First-principles data

Q: What does r2SCAN+rVV10 give for one C atom on free-standing pristine graphene (remark: r2SCAN+rVV10 missed the one such barrier measured; bonds of the sheet break open; the atom probably desorbs more easily than it passes; changing places with one of the sheet's atoms may be far easier; changing places with one of the sheet's atoms is probably far easier)?
A: The barrier to cross the sheet from the site where it first adsorbs is 2.76 eV.